| Crystal | Symmetry | Functional | Result |
|---|---|---|---|
| ScZr3C2 | #164 | r2SCAN meta-GGA | zz component of the Sc electric-field-gradient tensor in its principal axis system -0.28 ×10²¹ V/m²; η_Q(Sc) 0.00; modulus of the scandium nuclear quadrupole coupling e²Qq/h 1.48 MHz; highest Sc NQR frequency 0.316 MHz; zz component of the Zr electric-field-gradient tensor in its principal axis system 1.97 ×10²¹ V/m²; η_Q(Zr) 0.97 |
| Pt7Sn | Fm-3m | r2SCAN meta-GGA | real permittivity ε′ at 633 nm -12; absorptive part ε_2 of the complex permittivity for 633 nm light 25 |
| Sr3Ca2Pt2 | C2/m | r2SCAN meta-GGA | mean atoms-in-molecules (AIM) charge on Sr 1.07 e; mean atoms-in-molecules (AIM) charge on Ca 1.01 e; mean atoms-in-molecules (AIM) charge on Pt -2.61 e |
| LaNiRh | Imma | r2SCAN meta-GGA | single-crystal elastic constant C44 37.0 GPa; single-crystal elastic constant C55 43.5 GPa; single-crystal elastic constant C66 23.4 GPa |